Computed values

* wurtzite AlN [P63mc], S on N's site next to Ti on Al's site, charge 0, spin 1, about C3v symmetry, nucleus: S with 3 Al at 2.20 Å and 1 Ti at 2.35 Å, part of the defect, 2.35 Å from the atom with the most spin: PBEsol on HSE06 geometries (remark: the isotropic part lacks core polarization) isotropic hyperfine parameter a for ³³S -8.61 MHz, ³³S axial hyperfine coupling constant b (where A∥ = a + 2b) -0.35 MHz
* gaseous P(NH2)2, name: diamidophosphorus: G0W0@ωB97X-D3(BJ)//ωB97X-D3(BJ) (remark: not checked against measurements) IE of occupied level 7, numbered from the top with degenerate levels merged 14.6 eV, IE of occupied level 8, numbered from the top with degenerate levels merged 17.0 eV, IE of occupied level 9, numbered from the top with degenerate levels merged 17.4 eV, IE of occupied level 10, numbered from the top with degenerate levels merged 18.9 eV, IE of occupied level 11, numbered from the top with degenerate levels merged 19.4 eV, IE of occupied level 12, numbered from the top with degenerate levels merged 26.8 eV
* a-HfO₂-coated a-In₃GaZn₂O₈, O atom (bonded to 1 H at 0.97 Å and 2 Hf at 2.10 to 2.29 Å; bonded to the added H; 1.4 Å into the amorphous HfO2 from the interface) at an O vacancy with added 2 H (charge +4; 0.7 Å into the amorphous HfO2 from the interface) in a stack: HSE06 (remark: one small model of the interface; includes a wider rearrangement of the stack; the passivant doesn't stay bonded at the defect) net charge on O from ground-state IAO population analysis -0.80 e
* TaC [Fm-3m], randomly placed F atoms on C sites, 12.0 per 100 lattice sites, or 24% of the C sites: PBEsol (remark: the lattice partly rebuilt itself on relaxing) closest F···F contact 1.96 Å, minimum interatomic distance r_min for F-C pairs 2.39 Å, minimum interatomic distance r_min for F-Ta pairs 1.97 Å, closest C···C contact 2.99 Å, minimum interatomic distance r_min for C-Ta pairs 2.00 Å, closest Ta···Ta contact 2.68 Å